r2SCAN predicts that intermetallic ZrTaCo [Fmmm] has a bulk elastic modulus of 178 GPa.

r2SCAN predicts that intermetallic LaPdAl [P-62m] has a free-carrier plasma frequency of 2.95 eV, an RMS Fermi velocity of 3.17 ×10⁵ m/s, a product of electrical resistivity ρ and carrier mean free path λ of 20.2 ×10⁻¹⁶ Ω m², a smallest intraband plasma frequency of 2.47 eV, a largest intraband plasma frequency of 3.73 eV and a product of resistivity and electron mean free path along the most favourable axis of 12.7 ×10⁻¹⁶ Ω m².

r2SCAN gives Ca7Cu3 [P63mc] a number of electrons in occupied 3d states per Cu atom of 9.9 and an EF-referenced center of mass of the occupied Cu 3d partial DOS of -2.95 eV.

r2SCAN shifted to the HSE06 gap with spin–orbit coupling gives SrCa2PbBr8 (strontium calcium lead bromide) [P2/m] a refractive index at 29° from [001] at a wavelength of 589 nm of 1.93, a refractive index at 589 nm in a direction 29° from the a axis of 1.94 and a refractive index at 589 nm for light polarized along b of 1.96.

r2SCAN+rVV10 gives SrBiSb (strontium bismuth antimonide) [P2_1/m] a density of states at the Fermi level with spin-orbit coupling of 0.16 per eV per atom.

r2SCAN predicts that Ti4PN2 [Cmcm] has a free-carrier plasma frequency of 2.85 eV, an RMS Fermi velocity of 2.38 ×10⁵ m/s, a product of electrical resistivity ρ and carrier mean free path λ of 16.9 ×10⁻¹⁶ Ω m², a smallest intraband plasma frequency of 2.17 eV, a largest intraband plasma frequency of 3.41 eV and a product of resistivity and electron mean free path along the most favourable axis of 11.8 ×10⁻¹⁶ Ω m².

r2SCAN gives La4Pt3Sn [Pmm2] a (ρλ)_max (worst transport axis) of 69.6 ×10⁻¹⁶ Ω m².

r2SCAN gives GdCrB4 (gadolinium chromium boride) [Pbam] an E_f of -0.7 eV atom⁻¹.

r2SCAN gives YMn2P2 (yttrium manganese phosphide) [I4/mmm] a ratio of absorption cross-section to particle volume for a small sphere suspended in water at wavelengths of 400 to 700 nm of 16 μm²/μm³ and a ratio of absorption cross-section to particle volume for a small sphere suspended in water at wavelengths of 700 to 1350 nm of 5.5 μm²/μm³.

r2SCAN predicts that CaYRhGe2 [C2/m] has a real part of the relative permittivity at 633 nm of 3.6 and an imaginary part of the dielectric function at 633 nm of 16.

r2SCAN gives NbNi2B4 (niobium nickel boride) [Immm] an absorptive part ε2 of the interband dielectric function averaged from 800 to 2500 nm of 24.

r2SCAN gives LiEu2Al(CN2)4 [C2/c] a magnetic moment of 0.9 μ_B/atom.